Calculated properties

Within r²SCAN+SOC, the (10-10) surface of Ti2NbRu6Al3 (space group P-3m1) (11.1 Å film) is found to have a work function of 4.2 eV. The (10-10) surface of Pd2NiTe6 (space group P-31m) (6.0 Å film) was studied in SOGGA, where its work function equals 4.8 eV. Within HSE06 hybrid DFT, a (11-20) thin film of Ga2Ir2ScMg (thickness ~9 Å, Ge replacing the outermost Ga atoms) (remark: doubtful) is found to have a work function of 4.4 eV. A freestanding sheet of Cr2Se2ClI (space group Pmm2) (2-layer-thick film) was studied in revTPSS (remark: doubtful), where its work function equals 6.2 eV. The (010) surface of Hf5C4N (space group Immm) (6.9 Å film) was studied in HSE06 hybrid DFT (remark: doubtful), where its work function equals 3.3 eV. The (100) surface of MgAgZn2 (space group I-4m2) (6.1 Å film) was studied in DFT (PBEsol) (remark: doubtful: the cell's symmetry or starting geometry may have kept it from a lower structure), where its work function equals 4.1 eV. Within r2SCAN meta-GGA, the Al5PdCo4 (110) surface (space group P4/mmm) (4.0-Å-thick slab) is found to have a work function of 4.8 eV. Within HSEsol, the RuHfSi (010) surface (space group Pnma) (8.1-Å-thick slab) is found to have a work function of 4.6 eV. Within DFT (PBEsol), the GaPd2Y (110) surface (space group Pnma) (7.6-Å-thick slab) is found to have a work function of 4.0 eV. Within DFT-LDA, a freestanding sheet of GeSeTe (space group P3m1) (number of layers: 1) (remark: doubtful) is found to have a work function of 5.3 eV. the CuRh8 (110) surface (space group I4/mmm) (11.3-Å-thick slab) was studied in BEEF-vdW, where its work function equals 5.3 eV. the Ir4Ru (110) surface (space group I4/m) (17.1-Å-thick slab) was studied in DFT (PBEsol), where its work function equals 5.1 eV.